Simulation summary

We ran PET-OMAD-S (machine-learned potential) on monoclinic Al2In3ScN6 (Cm) and found that its E_f is -0.72 eV per atom.